Simulation summary

otherwise H-covered Si(001)-2×1 with rebonded SB steps, reaction GeCl2(g) → GeCl2* (addition to dangling bonds; the Ge atom bridges the two sites) at the two atoms of the upper terrace's last dimer (bare Si and bare Si), 4.73 nm² cell
functional: transition-state theory on HSE06-D3(BJ)//r2SCAN+rVV10 with a ωB97M-V cluster correction
remark: r2SCAN+rVV10 missed its lab check on barriers; a lower path may exist
log10 of the surface reaction rate constant in s⁻¹, starting from the adsorbed state, at 400 °C: 9.9
log10 of the surface reaction rate constant in s⁻¹, starting from the adsorbed state, at 600 °C: 10.5
log10 of the surface reaction rate constant in s⁻¹, starting from the adsorbed state, at 800 °C: 10.9
log10 of the surface reaction rate constant in s⁻¹, starting from the adsorbed state, at 1000 °C: 11.2

amorphous SiO2 with 4.1 OH per nm², reaction O-H* + O-GaEt2* → (O)2GaEt* + C2H6 (later ligand exchange; following O-H* + GaEt3 → O-GaEt2* + C2H6; the grafted Ga is bonded to one O and one OH of the surface), 1.45 nm² cell
functional: transition-state theory on HSE06-D3(BJ)//r2SCAN+rVV10
remark: r2SCAN+rVV10 missed its lab check on barriers; one patch of a glass that a learned potential made
log10 k (k in s⁻¹) at 100 °C: -0.8
log10 k (k in s⁻¹) at 200 °C: 2.0
log10 k (k in s⁻¹) at 300 °C: 3.8
log10 k (k in s⁻¹) at 400 °C: 5.1